Computed values

compound; symmetry; functional; result
Ca5Sn3F; I4/mcm; r²SCAN; "mean Bader charge on calcium atoms 1.38 e; mean Bader charge on tin atoms -2.00 e; mean Bader charge on fluorine atoms -0.92 e"
NbWCrMn; F-43m; r²SCAN; "mean Bader charge on niobium atoms 0.83 e; mean Bader charge on tungsten atoms -0.40 e; mean Bader charge on chromium atoms 0.00 e; mean Bader charge on manganese atoms -0.43 e"
Gd2SiO5; P21/c; r²SCAN; "mean Bader charge on gadolinium atoms 2.21 e; mean Bader charge on silicon atoms 3.31 e; mean Bader charge on oxygen atoms -1.54 e"
AgAl5; Pmmm; r²SCAN; "mean Bader charge on silver atoms -0.90 e; mean Bader charge on aluminum atoms 0.18 e"
FrGa(SeO4)2; C2/m; r²SCAN; "mean Bader charge on francium atoms 0.94 e; mean Bader charge on gallium atoms 2.12 e; mean Bader charge on selenium atoms 3.01 e; mean Bader charge on oxygen atoms -1.13 e"
Cs2Sr(CO3)2; R-3m; r²SCAN; "mean Bader charge on cesium atoms 0.87 e; mean Bader charge on strontium atoms 1.70 e; mean Bader charge on carbon atoms 2.34 e; mean Bader charge on oxygen atoms -1.35 e"
Ca2Pt4SnSb3; P-4m2; r²SCAN; "mean Bader charge on calcium atoms 1.47 e; mean Bader charge on platinum atoms -1.14 e; mean Bader charge on tin atoms 0.60 e; mean Bader charge on antimony atoms 0.34 e"
TlAcI4; C2/m; r²SCAN+rVV10; "mean Bader charge on thallium atoms 0.60 e; mean Bader charge on actinium atoms 2.04 e; mean Bader charge on iodine atoms -0.66 e"
C15 NpNi2; -; r²SCAN; "mean Bader charge on neptunium atoms 0.98 e; mean Bader charge on nickel atoms -0.49 e"
MnRuRh6; P4/mmm; r²SCAN; "mean Bader charge on manganese atoms 0.90 e; mean Bader charge on ruthenium atoms 0.25 e; mean Bader charge on rhodium atoms -0.19 e"
Ca3Au8Bi; P3m1; r²SCAN; "mean Bader charge on calcium atoms 1.45 e; mean Bader charge on gold atoms -0.55 e; mean Bader charge on bismuth atoms 0.02 e"
BaMnO2At; Cmcm; r²SCAN+U+rVV10; "mean Bader charge on barium atoms 1.55 e; mean Bader charge on manganese atoms 1.71 e; mean Bader charge on oxygen atoms -1.27 e; mean Bader charge on astatine atoms -0.71 e"
Ca2Zn5Ge3; P-4m2; r²SCAN; "mean Bader charge on calcium atoms 1.42 e; mean Bader charge on zinc atoms -0.22 e; mean Bader charge on germanium atoms -0.57 e"
Ba4Sc3O10; I4/mmm; r²SCAN; "mean Bader charge on barium atoms 1.57 e; mean Bader charge on scandium atoms 2.07 e; mean Bader charge on oxygen atoms -1.25 e"
TaCo3In2; P4/mmm; r²SCAN; "mean Bader charge on tantalum atoms 1.11 e; mean Bader charge on cobalt atoms -0.54 e; mean Bader charge on indium atoms 0.25 e"
ordered Rb0.5Na0.5AlBr4; R-3; r²SCAN+rVV10; "mean Bader charge on rubidium atoms 0.89 e; mean Bader charge on sodium atoms 0.88 e; mean Bader charge on aluminum atoms 2.36 e; mean Bader charge on bromine atoms -0.81 e"